Computed values

SiO2(101) (α-cristobalite, 4.9 single silanols/nm²), band of the torsion of OH bonded to Si (one mode per cell) at the reacting site before the step O-HfCl(OH)2* + H2O → O-Hf(OH)3* + HCl (earlier: HfCl4 binds at O-H and loses Cl as HCl, then H2O replaces the grafted group's Cl with OH, releasing HCl (twice)), 1.6 nm² cell by GGA-PBEsol (remark: not checked against measurements) → IR intensity per cell with the field normal to the surface 12 km/mol